WTaSTe3 in P3m1, at 2 GPa / rev-vdW-DF2 / (V − V0)/V0: -4.367 %
tetragonal SrSnTi2Se6 in P4/mmm, tetragonal, at 6 GPa / DFT (PBE) / (V − V0)/V0: -7.677 %
hcp Sc in P63/mmc, at 6 GPa / DFT (PBEsol) / (V − V0)/V0: -8.633 %
β-trisilicon tetranitride, at 5 GPa / r2SCAN meta-GGA / (V − V0)/V0: -1.878 %
hexagonal Li2NF in P-6m2, hexagonal, at 15 GPa / DFT (PBEsol) / (V − V0)/V0: -15.39 %
TaNb3VN5 in R3m, at 6 GPa / r2SCAN meta-GGA / (V − V0)/V0: -1.817 %
trigonal PbSiCSn in P3m1, trigonal, at 0.5 GPa / rev-vdW-DF2 / (V − V0)/V0: -0.746 %
rhombohedral KLiO8I2 in R-3m, rhombohedral, at 7.5 GPa / DFT (PBEsol) / (V − V0)/V0: -17.64 %
rhombohedral Si7C4Ge3 in R3m, rhombohedral, at 3 GPa / rev-vdW-DF2 / (V − V0)/V0: -2.945 %
tetragonal Pb2HfTiO6 in P4/mmm, tetragonal, at 10 GPa / DFT (PBE) / (V − V0)/V0: -5.224 %
tetragonal YIn2AlN4 in I4/mmm, tetragonal, at 2 GPa / DFT (PBE) / (V − V0)/V0: -1.179 %
tetragonal Ca2ZrTiO6 in P4/mmm, tetragonal, at 6 GPa / DFT (PBE) / (V − V0)/V0: -3.396 %
hcp titanium, at 12 GPa / DFT (PBEsol) / (V − V0)/V0: -8.329 %
tetragonal TiSnS4 in I-4m2, tetragonal, at 4.5 GPa / DFT (PBE) / (V − V0)/V0: -7.812 %
BaCuSnO4 in I4mm, at 10 GPa / DFT (PBEsol) / (V − V0)/V0: -6.461 %
tetragonal K2SbNbO6 in P4/mmm, tetragonal, at 10 GPa / DFT (PBEsol) / (V − V0)/V0: -4.881 %
tetragonal vanadium(III) nitride in P4/nmm, tetragonal, at 4 GPa / DFT (PBE) / (V − V0)/V0: -1.323 %
tetragonal hafnium titanate in I-4m2, tetragonal, at 12 GPa / DFT (PBEsol) / (V − V0)/V0: -5.706 %
tetragonal Pb2ScBiO6 in P4/mmm, tetragonal, at 1.5 GPa / DFT (PBE) / (V − V0)/V0: -1.199 %
L11 NiCu, at 4.5 GPa / DFT (PBEsol) / (V − V0)/V0: -2.105 %
SiIn in I-4m2, at 2 GPa / DFT (PBEsol) / (V − V0)/V0: -2.693 %
ScBiAl2O6 in I-42m, at 7.5 GPa / DFT-LDA / (V − V0)/V0: -3.144 %
trigonal InGaAl4N6 in P3m1, trigonal, at 10 GPa / DFT (PBEsol) / (V − V0)/V0: -4.781 %
FeCu3Co4Mn4Ni4 in I4mm, at 10 GPa / DFT (PBE) / (V − V0)/V0: -4.971 %